## Cs2GeTe2 (Ibam)
hybrid DFT (HSE06) results
calculated E_gap: 1.81 eV

## CuAlSSe (Cc), P1-ordered, unlike-pair fraction 67%
M05 results
calculated E_gap: 3.81 eV

## Nb3Fe2Cu (P4/mmm), on the lattice of Hf3Fe2Cu
DFT-PBEsol results
calculated E_gap: 0.00 eV

## In3B2As5 (Imm2), +3% biaxial strain in the (100) plane
DFT (LDA) results
calculated E_gap: 0.00 eV

## W3S2Se2Te2 (P3m1), -3% biaxial (0001) strain at constant perpendicular cell length
r2SCAN+D3(BJ) results
remark: doubtful: the gap is so narrow that the bands may be crossed or inverted
calculated E_gap: 0.06 eV

## Al5CoPd3Pt (Pmm2)
PBEsol+DMFT results
calculated E_gap: 0.00 eV

## KNCO (R3m)
GLLB-SC results
calculated E_gap: 8.87 eV

## In5AlP3Sb3 (Amm2), +2.4% uniaxial strain along [010]
DFT-PBEsol results
calculated E_gap: 0.00 eV

## In3Al2Sb3As2 (Cm), at 2 GPa
vdW-DF-C09 results
calculated E_gap: 0.25 eV

## C6H3F5O3Se (P-1), under 1 GPa
HSE06+D3(BJ) results
calculated E_gap: 4.74 eV

## BaSeP2O8 (C2/m), -3% (001) biaxial strain
optB88-vdW results
calculated E_gap: 3.10 eV

## mawsonite (Cu6Fe2SnS8)
PBEsol+DMFT results
remark: not the ground state
calculated E_gap: 0.00 eV

## Cd6HgSe7 (R3m)
hybrid DFT (HSE06) results
calculated E_gap: 1.03 eV

## Sn5Ge3O8 (P4mm), +2.4% (001) biaxial strain
HSE06@PBE results
calculated E_gap: 1.30 eV

## In4CdS3 (P2/c)
hybrid DFT (HSE06) results
calculated E_gap: 0.00 eV

## Sr2UCoO6 (Fm-3m)
hybrid DFT (HSE06) results
remark: doubtful
calculated E_gap: 0.00 eV